DFT results

- Sc2Ir3Zn (P-3m1): HSE06 hybrid DFT density of states within about 0.2 eV of the Fermi energy 0.279 states/eV per atom, arithmetic mean of the Voigt and Reuss shear moduli 86.74 GPa, Young's modulus (Voigt–Reuss–Hill average) 226.0 GPa, elastic tensor component C11 315.1 GPa, elastic tensor component C12 131.8 GPa, elastic tensor component C13 127.0 GPa
- Ti₂HfNi (P4/mmm, No. 123): DFT (PBEsol) density of states within about 0.2 eV of the Fermi energy 0.964 states/eV per atom, mean Fermi velocity ⟨v_F⟩ 2.684 10⁵ m/s, arithmetic mean of the Voigt and Reuss shear moduli 61.05 GPa, Young's modulus (Voigt–Reuss–Hill average) 159.3 GPa, elastic tensor component C11 230.4 GPa, elastic tensor component C12 83.86 GPa
- Ti₂ZnN MAX phase, (0001) in-plane biaxial strain of +1%: DFT (PBEsol) density of states within about 0.2 eV of the Fermi energy 0.489 states/eV per atom, strain energy per atom 2.496 meV atom⁻¹, ⟨σ_∥⟩ (tension positive) 3.379 GPa
- purple plague (AuAl2) (Fm-3m), -1.2% biaxial strain in the (001) plane: DFT (PBEsol) density of states within about 0.2 eV of the Fermi energy 0.303 states/eV per atom, mean Fermi velocity ⟨v_F⟩ 10.76 10⁵ m/s, strain energy per atom 1.828 meV atom⁻¹, ⟨σ_∥⟩ (tension positive) -1.389 GPa